r²SCAN predicts that monoclinic GdGaO<sub>2</sub> (space group No. 4) (remark: the magnetic order is undecided) has a maximum local moment m<sub>max</sub> of 6.86 μB, a magnetization of 0.00 T, a magnitude of the spin polarization at the Fermi level of 0.00 % and a lowest energy among non-FM spin configurations, referenced to FM of -3 meV per magnetic atom.

r2SCAN+U gives triclinic CaFe(CO<sub>3</sub>)<sub>2</sub> (space group No. 2) a maximum local moment m<sub>max</sub> of 3.49 μB, a magnetization of 0.00 T and a lowest energy among non-FM spin configurations, referenced to FM of -2 meV per magnetic atom.

r²SCAN gives CrAl4C4 (space group P63/mmc) (remark: the magnetic order is undecided) a maximum local moment m<sub>max</sub> of 1.56 μB, a magnetization of 0.20 T, a magnitude of the spin polarization at the Fermi level of 40 % and a lowest energy among non-FM spin configurations, referenced to FM of 1 meV per magnetic atom.

r²SCAN predicts that orthorhombic MgVSiO<sub>4</sub> (space group No. 74) has a maximum local moment m<sub>max</sub> of 2.07 μB, a magnetization of 0.00 T and a lowest energy among non-FM spin configurations, referenced to FM of -306 meV per magnetic atom.

r²SCAN predicts that Pa2CrSi2 (space group Immm) has a maximum local moment m<sub>max</sub> of 2.66 μB, a magnetization of 0.00 T, a magnitude of the spin polarization at the Fermi level of 0.00 % and a lowest energy among non-FM spin configurations, referenced to FM of -4 meV per magnetic atom.

r²SCAN gives Co2CuGe3 (space group C2/m) (remark: the magnetic order is undecided) a maximum local moment m<sub>max</sub> of 0.62 μB, a magnetization of 0.12 T, a magnitude of the spin polarization at the Fermi level of 3 % and a lowest energy among non-FM spin configurations, referenced to FM of 0.0 meV per magnetic atom.

r²SCAN predicts that hexagonal TaMn<sub>2</sub> (space group No. 194) has a maximum local moment m<sub>max</sub> of 2.76 μB, a magnetization of 0.00 T, a magnitude of the spin polarization at the Fermi level of 0.00 % and a lowest energy among non-FM spin configurations, referenced to FM of -90 meV per magnetic atom.

r2SCAN+U predicts that orthorhombic Mn<sub>2</sub>SiO<sub>6</sub> (space group No. 60) has a maximum local moment m<sub>max</sub> of 2.51 μB, a magnetization of 0.00 T and a lowest energy among non-FM spin configurations, referenced to FM of -4 meV per magnetic atom.

r²SCAN predicts that monoclinic HfCuAg<sub>2</sub> (space group No. 11) (remark: the magnetic order is undecided) has a maximum local moment m<sub>max</sub> of 0.13 μB, a magnetization of 0.01 T and a magnitude of the spin polarization at the Fermi level of 2 %.

r²SCAN predicts that Ag2ScRuO5 (space group Pnma) has a maximum local moment m<sub>max</sub> of 1.37 μB, a magnetization of 0.00 T and a lowest energy among non-FM spin configurations, referenced to FM of -28 meV per magnetic atom.

r²SCAN gives Ru3O4 (space group P2/m) a maximum local moment m<sub>max</sub> of 0.76 μB, a magnetization of 0.01 T and a magnitude of the spin polarization at the Fermi level of 8 %.

r²SCAN predicts that tetragonal Na<sub>2</sub>CoSn<sub>5</sub> (space group No. 122) has a maximum local moment m<sub>max</sub> of 1.42 μB, a magnetization of 0.00 T and a lowest energy among non-FM spin configurations, referenced to FM of -12 meV per magnetic atom.